Task: estimate the ωB97M-V//ωB97X-D3(BJ) result for the gas-phase dissociation HfCpCl⁻ → HfCp⁻ + Cl (remark: not checked against measurements).
Answer: dissociation energy D_0 5.89 eV

Task: estimate the ωB97M-V//ωB97X-D3(BJ) result for gas-phase fragmentation of the ZrOCl⁻ anion to ZrCl⁻ and atomic oxygen (remark: not checked against measurements; spin-contaminated).
Answer: dissociation energy D_0 8.20 eV

Q: What does ωB97M-V//ωB97X-D3(BJ) give for formation of the H⁺ fragment ion from gaseous GaH(AsH3)⁺ by neutral loss of Ga(AsH3) (remark: not checked against measurements)?
A: The dissociation energy D_0 is 8.86 eV.

Task: estimate the ωB97M-V//ωB97X-D3(BJ) result for the gas-phase dissociation SnF4(thf)⁻ (in loosely held pieces) → SnF3(thf) + F⁻ (thf: tetrahydrofuran) (remark: not checked against measurements).
Answer: dissociation energy D_0 3.21 eV

Task: estimate the ωB97M-V//ωB97X-D3(BJ) result for the reaction Zr(OH)4⁺(g) → Zr(OH)3(g) + OH⁺(g) (remark: not checked against measurements).
Answer: dissociation energy D_0 8.03 eV

Q: What does ωB97M-V//ωB97X-D3(BJ) give for the gas-phase dissociation Ir(MeCp)(C2H4)2⁻ → Ir(C2H4)2⁻ + MeCp (remark: not checked against measurements; the ion is at best metastable)?
A: The dissociation energy D_0 is 2.41 eV.

Task: estimate the ωB97M-V//ωB97X-D3(BJ) result for Ti(NCO)4⁻(g) → Ti(NCO)3⁻(g) + NCO(g) (remark: not checked against measurements; far from the other functionals).
Answer: dissociation energy D_0 4.83 eV

Q: What does ωB97M-V//ωB97X-D3(BJ) give for the gas-phase dissociation IrCp(CO)2⁻ → IrCp(CO)⁻ + CO (remark: not checked against measurements)?
A: The dissociation energy D_0 is 1.36 eV.

Task: estimate the ωB97M-V//ωB97X-D3(BJ) result for the gas-phase formation of NH2⁺ from Re(NH2)⁺ by elimination of atomic Re (remark: not checked against measurements).
Answer: dissociation energy D_0 6.41 eV

Task: estimate the ωB97M-V//ωB97X-D3(BJ) result for RuH(PF3)2⁻(g) → RuH(PF3)⁻(g) + PF3(g) (remark: not checked against measurements; far from the other functionals).
Answer: dissociation energy D_0 2.33 eV

Task: estimate the ωB97M-V//ωB97X-D3(BJ) result for the gas-phase dissociation SnMeCl⁺ → SnMe + Cl⁺ (remark: not checked against measurements).
Answer: dissociation energy D_0 8.43 eV

Task: estimate the ωB97M-V//ωB97X-D3(BJ) result for the gas-phase dissociation C2H5F⁺ → CH2F + CH3⁺ (parent molecule: fluoroethane) (remark: not checked against measurements).
Answer: dissociation energy D_0 2.35 eV

Q: What does ωB97M-V//ωB97X-D3(BJ) give for the gas-phase dissociation Rh(CO)3⁻ → Rh(CO)2⁻ + CO (remark: not checked against measurements)?
A: The dissociation energy D_0 is 1.59 eV.

Q: What does ωB97M-V//ωB97X-D3(BJ) give for the reaction HfF2(NH3)⁺(g) → HfF2(g) + NH3⁺(g) (remark: not checked against measurements; the spin-orbit correction may lower a closed shell slightly too much)?
A: The dissociation energy D_0 is 4.94 eV.

Task: estimate the ωB97M-V//ωB97X-D3(BJ) result for the gas-phase dissociation Hf(NMe2)2(OH)⁺ → Hf(NMe2)2 + OH⁺ (remark: not checked against measurements).
Answer: dissociation energy D_0 12.78 eV

Task: estimate the ωB97M-V//ωB97X-D3(BJ) result for the gas-phase dissociation RhMeCl⁺ → RhCl⁺ + CH3 (remark: not checked against measurements).
Answer: dissociation energy D_0 2.30 eV